Y₄CN [Imma, orthorhombic]; MACE-MPA-0 (machine-learned potential); bulk modulus 70 GPa
InGa6P7 [R3]; GFN1-xTB (tight binding); bulk modulus 71 GPa
Ru₂PtAl₃ [Cmmm, orthorhombic]; DFT-PBEsol; bulk modulus 218 GPa
Ta₄Mn [I4/m, tetragonal]; MACE-MPA-0 (machine-learned potential); bulk modulus 237 GPa
TiAu₉ [C2/m, monoclinic]; EAM (force field); bulk modulus 157 GPa
TiGeTe₆ [C2/m, monoclinic]; PET-OMat-S+D3(BJ) (machine-learned potential); bulk modulus 28 GPa
BaMg5Pt2 [Immm]; DFT-PBEsol; bulk modulus 48 GPa
PdIn2 [I4/mcm]; DFT-PBEsol; bulk modulus 92 GPa
Au2AsPO8 [P-4]; hybrid DFT (HSE06); bulk modulus 58 GPa
Mn2Co4Ga2C [I4/mmm]; DFT (r2SCAN) (remark: doubtful: it relaxed to a cell whose proportions differ from the given one's by over 8%); bulk modulus 199 GPa
ordered Mg₀.₅Cd₀.₅Zr₃ [Cmmm, orthorhombic]; DFT-PBEsol; bulk modulus 94 GPa
Co₂Ni₃PtSi₆ [Pm, monoclinic]; PET-OMat-S (machine-learned potential); bulk modulus 183 GPa